{"formula": "RuCp2 adsorbed on amorphous SiO2 with 4.1 Si-CH3 per nm²", "case": "coverage 0.69 per nm², intact", "xc": "r2SCAN+rVV10", "remark": "one small patch, and a learned potential made the glass", "nearest nonbonded approach of adsorbate H to surface O [Å]": 2.54}